{"formula": "LaPt₃", "sg": "Pm3̄m, No. 221", "case": "lattice fixed to that of LaSn₃", "xc": "WC+SOC", "density of states within about 0.2 eV of the Fermi level [states/eV per atom]": 1.098}
{"formula": "Cu₂InSb₂", "sg": "P3̄m1, No. 164", "xc": "OFR2", "density of states within about 0.2 eV of the Fermi level [states/eV per atom]": 0.380}
{"formula": "TiMoPd", "sg": "P4/nmm, No. 129", "case": "lattice fixed to that of VMoPd", "xc": "rMS-RPBEl", "density of states within about 0.2 eV of the Fermi level [states/eV per atom]": 0.626}
{"formula": "ZrTaAs2", "sg": "P-6m2", "xc": "r2SCAN+rVV10", "density of states within about 0.2 eV of the Fermi level [states/eV per atom]": 0.487}
{"formula": "Mn₂CoGa", "sg": "F4̄3m, No. 216", "xc": "PBEsol+SOC", "density of states within about 0.2 eV of the Fermi level [states/eV per atom]": 1.174, "largest spin moment on one atom [μB]": 3.124, "largest orbital moment on one atom, in size [μB]": 0.060}
{"formula": "Ti4GaGe", "sg": "P4/mmm", "case": "on the lattice of V4GaGe", "xc": "r2SCAN", "density of states within about 0.2 eV of the Fermi level [states/eV per atom]": 0.601, "Drude plasma energy (mean over directions) [eV]": 3.158, "Drude plasma energy (in the basal plane) [eV]": 3.137, "Drude plasma energy (along c) [eV]": 3.200, "resistivity times mean free path, ρλ (mean over directions) [10⁻¹⁶ Ω m²]": 16.02, "resistivity times mean free path, ρλ (in the basal plane) [10⁻¹⁶ Ω m²]": 16.29}
{"formula": "Sc₃NiCu₂", "sg": "Cmmm, No. 65", "case": "biaxial ε∥ = +3%, (001) plane", "xc": "vdW-DF3-opt2", "density of states within about 0.2 eV of the Fermi level [states/eV per atom]": 0.744}
{"formula": "TiAgZnAl", "sg": "Pmmm, No. 47", "xc": "HSE06", "remark": "doubtful: it relaxed to a cell whose proportions differ from the given one's by over 8%", "density of states within about 0.2 eV of the Fermi level [states/eV per atom]": 0.432, "mean Fermi velocity [10⁵ m/s]": 5.361, "shear modulus (Hill average) [GPa]": 36.59, "Young's modulus (Hill average) [GPa]": 98.69, "Poisson's ratio (Hill average)": 0.349, "longitudinal speed of sound in a polycrystal [km/s]": 4.943}
{"formula": "Sn4S5", "sg": "I4/m", "case": "-1.2% biaxial strain in the (110) plane", "xc": "HSE06", "density of states within about 0.2 eV of the Fermi level [states/eV per atom]": 0.335, "energy relative to the unstrained cell [meV/atom]": 2.167, "mean in-plane stress, positive in tension [GPa]": -1.198}
{"formula": "ZrRhCuSi2", "sg": "I-4m2", "xc": "revTPSS", "density of states within about 0.2 eV of the Fermi level [states/eV per atom]": 0.460}
{"formula": "TaAl", "sg": "P6₃/mmc, No. 194", "xc": "SCAN", "density of states within about 0.2 eV of the Fermi level [states/eV per atom]": 0.449, "mean Fermi velocity [10⁵ m/s]": 6.126}
{"formula": "CoPdCu₂N", "sg": "P4/mmm, No. 123", "case": "biaxial ε∥ = -4.5%, (001) plane", "xc": "r2SCAN", "remark": "doubtful", "density of states within about 0.2 eV of the Fermi level [states/eV per atom]": 0.409, "spin polarisation near the Fermi level [%]": -68.65, "mean in-plane stress, positive in tension [GPa]": -15.24}
{"formula": "BeZnB", "sg": "F4̄3m, No. 216", "xc": "vdW-DF2", "density of states within about 0.2 eV of the Fermi level [states/eV per atom]": 0.292, "mean Fermi velocity [10⁵ m/s]": 9.343, "shear modulus (Hill average) [GPa]": 68.97, "Young's modulus (Hill average) [GPa]": 173.0, "elastic constant C11 [GPa]": 223.1, "elastic constant C12 [GPa]": 64.61}
{"formula": "HfPt₂Zn", "sg": "P4/mmm, No. 123", "xc": "OFR2", "density of states within about 0.2 eV of the Fermi level [states/eV per atom]": 0.560}
{"formula": "Co₅Al₄Sn", "sg": "P4/mmm, No. 123", "xc": "PBEsol", "density of states within about 0.2 eV of the Fermi level [states/eV per atom]": 0.513, "shear modulus (Hill average) [GPa]": 97.77, "Young's modulus (Hill average) [GPa]": 249.6, "elastic constant C11 [GPa]": 313.4, "elastic constant C12 [GPa]": 111.2, "elastic constant C13 [GPa]": 136.4}
{"formula": "Fe₆ZnGe", "sg": "P4/mmm, No. 123", "xc": "r2SCAN", "density of states within about 0.2 eV of the Fermi level [states/eV per atom]": 0.396, "spin polarisation near the Fermi level [%]": -42.85, "largest spin moment on one atom [μB]": 2.685}